{"formula": "zinc-blende BP", "case": "substitutional F on the P site", "xc": "HSE06 hybrid DFT", "distance from the F atom to its nearest neighbour, B (charge +2) [Å]": 1.47, "displacement of the F atom from the lattice site (charge +2) [Å]": 0.50}